DFT results

Ca2PdGa3Al4 in P-4m2 by WC => electronic density of states near the Fermi level (within about 0.2 eV) 0.340 states/eV per atom
Ag3Al5 in #8, -1% biaxial strain parallel to (001) by optPBE-vdW => electronic density of states near the Fermi level (within about 0.2 eV) 0.260 states/eV per atom